First-principles data

Formula & Case & Functional & Remark & Result \\
\hline
OH-terminated amorphous HfO₂ (6.7 OH nm⁻²) & reaction [C6H5S]* + Hf(NMe2)4 → NMe2* + [C6H5S]Hf(NMe2)3 (Hf(NMe2)4 = tetrakis(dimethylamido)hafnium) at a full inhibitor layer of benzenethiol (bound by PhSH + OH* → C6H5S* + H2O; 4.2 per nm²), supercell area of 1.19 nm² & rev-vdW-DF2//r2SCAN+rVV10 & not checked against measurements; one patch of a glass that a learned potential made & E(adsorbed products) − E(separated reactants) -0.60 eV; net reaction energy with reactants and products at infinite separation 0.08 eV \\
a-Si₃N₄ surface bearing 4.3 NH₂ groups and 4.3 NH groups per nm² & reaction Ge2H6 → Ge2H5* + H* (with the H going to the surface's N, opening one of the surface's Si-N bonds), supercell area of 1.16 nm² & optB88-vdW//r2SCAN+rVV10 & not checked against measurements; its edge-sharing tetrahedra may be unusually reactive; one patch of a glass that a learned potential made; the slab has a lower form & E(adsorbed products) − E(separated reactants) -0.22 eV \\
*CH₃CN → *CH₂CN + *H on the N/Ti-terminated TiN(100) facet & - & optB88-vdW//rev-vdW-DF2 & not checked against measurements & energy of reaction with all species adsorbed separately -0.03 eV \\
p(2×2) asymmetric-dimer structure of clean Ge(100) & reaction SiHCl3 → SiHCl2* + Cl*, supercell area of 1.28 nm² & optB88-vdW//r2SCAN+rVV10 & not checked against measurements & E(adsorbed products) − E(separated reactants) -1.48 eV \\
reaction Si(CH3)2(OCH(CH2N(CH3)2)(CH3))* → dmap* + Si(CH3)2* on Cu(111) & dmap: 1-dimethylamino-2-propoxide & r2SCAN+rVV10//rev-vdW-DF2 & not checked against measurements & energy of reaction with all species adsorbed separately 0.63 eV \\
surface reaction cyclo[CH(SiCl₃)CHCHCHCH]* → cyclo[CH(SiCl₂)CHCHCHCH]* + Cl* over the Si-terminated (111) plane of NiSi₂ & - & optB88-vdW//rev-vdW-DF2 & not checked against measurements & energy of reaction with all species adsorbed separately -0.71 eV \\
Si₃H₈(ads) → SiH₃SiHSiH₃(ads) + H(ads) on Si-terminated IrSi(011) (axes b < a < c) & - & r2SCAN+rVV10//rev-vdW-DF2 & not checked against measurements; an adsorbate has partly split & energy of reaction with all species adsorbed separately -2.49 eV \\
reaction CH3O* + NH3* → CH3OH* + NH2* on N-terminated ε-TaN(10-11) & - & r2SCAN+rVV10//rev-vdW-DF2 & not checked against measurements & energy of reaction with all species adsorbed separately 0.59 eV \\